First-principles data

r2SCAN meta-GGA gives the (100) facet of Ti<sub>3</sub>Ga intermetallic (space group No. 59) (slab thickness = 9.2 Å) a work function of 4.35 eV. r2SCAN+D3(BJ) gives the (110) facet of TaAu intermetallic (space group No. 123) (slab thickness = 12.2 Å) a work function of 4.38 eV. HSE06 hybrid DFT predicts that the (110) facet of Nb<sub>5</sub>S<sub>2</sub> (niobium sulfide) (space group No. 139) (slab thickness = 4.7 Å) has a work function of 3.94 eV. r2SCAN meta-GGA gives the (11-20) surface of Co2NiSi3 (space group P-3m1) (7.8 Å film) a work function of 4.89 eV. rMGGAC gives a sheet of KOsOBr4 a work function of 6.81 eV. DFT (PBEsol) predicts that the (110) facet of Ba<sub>4</sub>SrAu<sub>5</sub> intermetallic (space group No. 123) (slab thickness = 5.5 Å) has a work function of 2.23 eV. HISS predicts that the (0001) surface of RhCu3Ga3 (space group P63/m) (10.3 Å film) has a work function of 4.75 eV. optB88-vdW gives NaCl-type gallium mononitride (110) (slab thickness = 4.5 Å) (remark: doubtful) a work function of 4.89 eV. Experiment gives GaN (P63mc) a work function of 4.1 eV. r2SCAN+D3(BJ)-ATM predicts that the point defect Ta<sub>W</sub> (next to 6 Se) in a sheet of W<sub>2</sub>Mo<sub>3</sub>S<sub>2</sub>Se<sub>8</sub> (25% Ta doping) has a work function of 5.55 eV. v2-sregTM predicts that a (100)-oriented film of Ta<sub>3</sub>V<sub>2</sub>C<sub>5</sub> (tantalum vanadium carbide) (approximately 9 Å thick, {211} in cubic notation, with tungsten replacing the outermost tantalum) has a work function of 4.57 eV. HSE06 hybrid DFT predicts that a freestanding sheet of Ta<sub>2</sub>S (tantalum sulfide) (remark: doubtful) has a work function of 3.67 eV. r2SCAN meta-GGA gives body-centered cubic vanadium metal (111) (slab thickness = 7.7 Å) a work function of 3.75 eV. Measurements on V (Im-3m) find a work function of 4.11 eV (approximate, photoelectric threshold). MGGAC predicts that the (11-20) surface of Ca2Zn2SiGe (space group P-6m2) (6.3 Å film) has a work function of 4.24 eV. rVV10 gives a (110)-oriented film of MoCr intermetallic (~10 Å thick) a work function of 4.84 eV. HSE06 hybrid DFT predicts that a (001)-oriented film of Sc<sub>6</sub>Ag<sub>5</sub>Sn intermetallic (approximately 7 Å thick, {110} in cubic notation, with magnesium replacing the outermost silver) has a work function of 4.16 eV. HSEsol gives the (001) surface of Pd5S2 (space group C2/c) (13.4 Å film) a work function of 5.27 eV.